Simulation summary

MnCr2VTe6(2-1-16) slab [R-3] by DFT-r2SCAN → surface energy γ 0.4 J/m2
Cd5MnO4(OH)7F2(0001) slab [P3m1], no spin by r2SCAN+rVV10 → surface energy γ 0.4 J/m2
palmierite-type strontium orthovanadate(11-20) slab by DFT-r2SCAN → surface energy γ 0.8 J/m2
Ta3W(001) slab [P4/mmm] by DFT-r2SCAN → surface energy γ 2.7 J/m2
paratellurite (tellurium dioxide), (112) surface by DFT-r2SCAN → surface energy γ 0.5 J/m2
K2AuBi(100) slab [Cmcm] by r2SCAN+rVV10 → surface energy γ 0.3 J/m2
Fe4Rh3Pd(110) slab [P4/mmm] by DFT-r2SCAN → surface energy γ 1.9 J/m2
LaNdMn2As2Te2(10-14) slab [P3m1] by r2SCAN+rVV10 (remark: may be polar) → surface energy γ 0.6 J/m2
Cs2TiS3(311) slab [Cmcm] by r2SCAN+rVV10 → surface energy γ 0.3 J/m2
V3CoNi2Si3(021) slab [Pnma] by DFT-r2SCAN → surface energy γ 2.7 J/m2
NiPd2Zn [Fm-3m], (110) surface by DFT-r2SCAN → surface energy γ 1.6 J/m2
Na4CdOF4 [I4/mmm], (112) surface by DFT-r2SCAN → surface energy γ 0.5 J/m2
Li3In3Sn5(10-10) slab [P63mc] by r2SCAN+rVV10 → surface energy γ 0.6 J/m2
Nb4BN2(012) slab [Cmcm] by DFT-r2SCAN → surface energy γ 2.1 J/m2
MoAl12(211) slab [Im-3] by DFT-r2SCAN → surface energy γ 1.3 J/m2
CrAs (chromium arsenide) [P63/mmc], (11-23) surface by DFT-r2SCAN → surface energy γ 1.4 J/m2